DFT results

Q: What does DFT (r2SCAN) give for rhombohedral NaZn₄Sb₂ (space group R3̄m)?
A: The mean atomic volume is 22 Å³ per atom.

Task: estimate the MEAM (force field) result for rhombohedral NiPt (space group R3̄m) (uniaxial strain ε = +1.2% along [0001]).
Answer: mean atomic volume 13 Å³ per atom